We ran GGA-PBEsol on SrCu2Si2 [I4/mmm] (remark: without LO-TO splitting) and found that its ω_max(Γ) is 346 1/cm.
When Al2As2GaP [Cm] is calculated with GGA-PBEsol (remark: without LO-TO splitting), the ω_max(Γ) is 414 1/cm.